DFT results

GaAuPd2O5 in Amm2 by r2SCAN -> theoretical E_gap 0.00 eV
MoLa3S6 in Pmc21 by r2SCAN+rVV10 -> theoretical E_gap 0.62 eV